SnMg₂Si₂O₈ (#12), on the lattice of Mg2SnGe2O8
functional: OFR2
mean electron mass: 0.35 electron masses